DFT results

crystal & symmetry & system & theory & remark & result \\
\hline
Ta4N3 & I4/mmm & Be on N's site, vacancy-ordered rock-salt structure, the lowest of the inequivalent sites & optB86b-vdW on r²SCAN geometries & not checked against measurements & E$_{sol}$(Be) vs. bulk Be and N$_{2}$ 3.86 eV \\
IrO$_{2}$ & P4$_{2}$/mnm, tetragonal & P$_{i}$ defect, most stable site, P next to 3 O, host Ir displaced off the lattice sites, P taken from P2 gas & r2SCAN & not checked against measurements & solution energy E$_{sol}$ excluding zero-point energy 0.73 eV; solution energy E$_{sol}$ including zero-point energy 0.82 eV \\
interstitial Li in amorphous W$_{64}$B$_{20}$N$_{16}$ & - & inserted into the largest voids, then relaxed, average over sites & r2SCAN & not checked against measurements; a learned potential made the glass; the glass settled further at some sites & solution energy referenced to bulk Li -0.37 eV \\
W$_{2}$N & I4$_{1}$/amd, tetragonal & Mn$_{i}$ defect & PBEsol on r²SCAN geometries & not checked against measurements; the host's order may not be its lowest & solution energy of Mn relative to bulk Mn 4.66 eV \\
Ta$_{2}$C & P$\bar{3}$m1, trigonal & O$_{i}$ defect, energetically most favorable site, gaseous O$_{2}$ as the O reservoir & RPBE on rescaled r²SCAN geometries & not checked against measurements & solution energy E$_{sol}$ excluding zero-point energy -1.64 eV; ΔE$_{sol}$ (with r2SCAN ZPE correction) -1.57 eV \\
Ta$_{2}$AlC & P6$_{3}$/mmc, hexagonal & Na$_{Ta}$ defect & RPBE on r²SCAN geometries & not checked against measurements & Na impurity formation energy, referenced to bulk Na and bulk Ta 3.05 eV \\
ZrSi2 & Cmcm & Au on Si's site, the lowest of the inequivalent sites & PBEsol on r²SCAN geometries & not checked against measurements & Au impurity formation energy, referenced to bulk Au and bulk Si -0.06 eV \\
V$_{2}$AlC & P6$_{3}$/mmc, hexagonal & In$_{C}$ defect & r2SCAN & not checked against measurements & defect formation energy of dissolved In, carbon chemical potential from diamond, In from its bulk 9.16 eV \\
amorphous phase of LaAlO$_{3}$ & - & one H2O molecule, energetically preferred site in one glass model, centered 2.27 Å from the nearest atom of the unperturbed network, closest approach H–O at 1.53 Å & PBE0-D3(BJ) on r²SCAN+rVV10 geometries & not checked against measurements; a learned potential made the glass; for the intact gas, which may also react with the glass & ΔE$_{sol}$ (free gas → dissolved state, negative if exothermic) -1.09 eV \\
V$_{2}$N & P$\bar{3}$1m, trigonal & Sb$_{i}$ defect & RPBE on r²SCAN geometries & not checked against measurements & solution energy of Sb relative to bulk Sb 6.97 eV \\
TiAl3 & I4/mmm & Be on Ti's site & PBEsol on r²SCAN geometries & not checked against measurements & Be impurity formation energy, referenced to bulk Be and bulk Ti 2.97 eV \\
RuAl & Pm$\bar{3}$m, cubic & Ir$_{Al}$ defect, chemical potentials bounded by the elemental phases or spontaneous vacancy formation, competing compounds not considered & RPBE on r²SCAN geometries & not checked against measurements & heat of solution of bulk iridium at the Ru-rich limit 0.74 eV; heat of solution of bulk iridium at the Al-rich limit 2.01 eV \\
TiSi2 & Cmcm & K on Ti's site & PBEsol on r²SCAN geometries & not checked against measurements & K impurity formation energy, referenced to bulk K and bulk Ti 6.06 eV \\
Ru$_{2}$Al$_{3}$ & I4/mmm, tetragonal & W$_{Ru}$ defect, chemical potentials bounded by the elemental phases or spontaneous vacancy formation, competing compounds not considered & optB86b-vdW on r²SCAN geometries & not checked against measurements & heat of solution of bulk tungsten at the Ru-rich limit 2.37 eV; heat of solution of bulk tungsten at the Al-rich limit 0.70 eV \\
ZrN & Fm$\bar{3}$m, cubic & Ir$_{N}$ defect & optB86b-vdW on r²SCAN geometries & not checked against measurements & E$_{sol}$(Ir) vs. bulk Ir and N$_{2}$ 6.38 eV \\
AuAl$_{2}$ & Fm$\bar{3}$m, cubic & Ge$_{Al}$ defect, chemical potentials bounded by the elemental phases or spontaneous vacancy formation, competing compounds not considered & r2SCAN & not checked against measurements & heat of solution of bulk germanium at the Au-rich limit 0.28 eV; heat of solution of bulk germanium at the Al-rich limit 1.01 eV \\
NiSi$_{2}$ & Fm$\bar{3}$m, cubic & Ir$_{Ni}$ defect & r2SCAN & not checked against measurements & Ir impurity formation energy, referenced to bulk Ir and bulk Ni -0.84 eV \\
amorphous phase of TiSi$_{2}$O$_{6}$ & - & one CO molecule, energetically preferred site in one glass model, centered 3.12 Å from the nearest atom of the unperturbed network, closest approach C–Ti at 2.44 Å & r²SCAN on r²SCAN+rVV10 geometries & not checked against measurements; a learned potential made the glass & ΔE$_{sol}$ (free gas → dissolved state, negative if exothermic) -0.33 eV \\
Ni$_{3}$Si & Pm$\bar{3}$m, cubic & Hf$_{Ni}$ defect & r2SCAN & not checked against measurements & Hf impurity formation energy, referenced to bulk Hf and bulk Ni 0.78 eV \\
amorphous phase of SnO$_{2}$ & - & one Kr atom, energetically preferred site in one glass model, centered 1.43 Å from the nearest atom of the unperturbed network, closest approach Kr–O at 2.61 Å & rev-vdW-DF2 on r²SCAN+rVV10 geometries & not checked against measurements; a learned potential made the glass; bonds of the glass change & ΔE$_{sol}$ (free gas → dissolved state, negative if exothermic) 2.89 eV \\
Al$_{3}$Sc & Pm$\bar{3}$m, cubic & Ca$_{Sc}$ defect, chemical potentials bounded by the elemental phases or spontaneous vacancy formation, competing compounds not considered & PBEsol on r²SCAN geometries & not checked against measurements & heat of solution of bulk calcium at the Al-rich limit -0.62 eV; heat of solution of bulk calcium at the Sc-rich limit 1.27 eV \\
VN & P$\bar{6}$m2, hexagonal & bound Cl–vacancy pair, with the vacancy on the V site,, Cl with 6 N and 3 V neighbors, incl. vacancy formation, μ_Cl from HCl with H$_{2}$ released, μ_V from pure V & r²SCAN+rVV10 on rescaled r²SCAN geometries & not checked against measurements & solution energy E$_{sol}$ excluding zero-point energy 10.52 eV; ΔE$_{sol}$ (with r2SCAN ZPE correction) 10.52 eV \\
OsAl & Pm$\bar{3}$m, cubic & Mo$_{Os}$ defect & RPBE on r²SCAN geometries & not checked against measurements & Mo impurity formation energy, referenced to bulk Mo and bulk Os 0.76 eV \\
MoN & Pnma, orthorhombic & Cr$_{i}$ defect & optB86b-vdW on r²SCAN geometries & not checked against measurements; the perfect host can distort, which makes this less sure & solution energy of Cr relative to bulk Cr 4.07 eV \\